Simulation summary

We ran MACE-MPA-0 (machine-learned potential) on TiRu2RhAl2 (Cmmm) (+2.4% uniaxial strain along [010]) and found that its E_strained − E_unstrained is 7.414 meV/atom and its uniaxial stress σ (positive in tension) is 7.074 GPa. When VPd2Al (Fm-3m) is calculated with BLYP (remark: not the ground state), the DOS within ~0.2 eV of E_F is 1.156 states/eV per atom, the average Fermi velocity is 2.400 10⁵ m/s, the spin polarization near the Fermi level is 53.89 % and the largest local spin magnetic moment μ_spin is 1.845 μ_B. When AlIn3S2Se4 (Cm) is calculated with DFT (PBEsol), the B_0 is 20 GPa. We ran WC on ScAu2Sb (I4/mmm) and found that its DOS within ~0.2 eV of E_F is 0.406 states/eV per atom and its average Fermi velocity is 7.242 10⁵ m/s. We ran r2SCAN meta-GGA on Na3TaSe4 (I-42m) (at 3 GPa) (remark: doubtful: two programs disagree under PBEsol) and found that its length of lattice vector a is 6.293 Å. We ran SCAN on Pb4SeS2Te (Pmmm) (remark: doubtful: it includes the strain energy of another functional's geometry) and found that its formation energy is -0.48 eV/atom. We ran r2SCAN meta-GGA on MgAgZn4Al6 (C2/m) and found that its DOS within ~0.4 eV of E_F is 0.300 states/eV per atom, its maximum zone-centre phonon frequency ω_max of the modelled cell is 350.1 1/cm and its enthalpy of mixing ΔH_mix from the Cmmm end members MgZn2Al3 and AgZn2Al3 is 0.166 meV/atom. When ZrVGe (P4/nmm) is calculated with revTPSS (remark: doubtful: it includes the strain energy of another functional's geometry), the formation energy is -0.80 eV/atom. When Co3RhSi8 (Pm-3m) is calculated with DFT (PBEsol), the DOS within ~0.4 eV of E_F is 0.325 states/eV per atom, the maximum zone-centre phonon frequency ω_max of the modelled cell is 445.6 1/cm and the enthalpy of mixing ΔH_mix from the Fm-3m end members CoSi2 and RhSi2 is 7.747 meV/atom. We ran r2SCAN meta-GGA on MnCo2Pd (P4mm) (remark: doubtful: it relaxed to a cell whose proportions differ from the given one's by over 8%) and found that its formation energy is -0.13 eV/atom. When Sr6As3ICl2 (C2/m) is calculated with DFT (PBEsol), the mean electronic dielectric constant ε_∞ is 6.051 and the mean long-wavelength refractive index is 2.460. We ran MACE-MPA-0 (machine-learned potential) on InBr2I (P63/mmc) (remark: doubtful: it relaxed to a cell whose proportions differ from the given one's by over 8%) and found that its second-order elastic constant C11 is 15.81 GPa, its second-order elastic constant C12 is 10.67 GPa, its second-order elastic constant C13 is 12.31 GPa, its second-order elastic constant C33 is 21.17 GPa and its second-order elastic constant C44 is -1.07 GPa.